formula  case  method  remark  common logarithm of the net per-site reaction rate in s⁻¹ at 250 °C, competition from other reactions ignored  common logarithm of the net per-site reaction rate in s⁻¹ at 400 °C, competition from other reactions ignored  common logarithm of the net per-site reaction rate in s⁻¹ at 550 °C, competition from other reactions ignored
amorphous HfO2 with 6.7 OH per nm²  reaction MoO2Cl2 → MoO2Cl* + Cl* at a full inhibitor layer of 3-hexyne (bound by hexyne + H* → C6H11*; 2.5 per nm²), less one molecule per cell,, 1.19 nm² cell, gas at 10 Pa  transition-state theory on HSE06-D3(BJ)//r²SCAN+rVV10  not checked against measurements; from a constrained structure, not a true saddle; in the adsorbed product the ligand only bridges to the surface; no saddle was found; one patch of a glass that a learned potential made; the product can fall back, so it assumes a further step that takes 1 s; with estimated vibrations  2.1  -1.4  -3.6